Calculated properties

According to DFT-r2SCAN, ScPd5Al4 (P4/mmm) has a mean Bader atomic volume of scandium of 11.1 Å³, a mean Bader atomic volume of palladium of 22.2 Å³ and a mean Bader atomic volume of aluminum of 6.7 Å³.

According to DFT-r2SCAN, NbAu4Zn (P4/mmm, No. 123) has a mean Bader atomic volume of niobium of 14.0 Å³, a mean Bader atomic volume of gold of 19.1 Å³ and a mean Bader atomic volume of zinc of 10.9 Å³.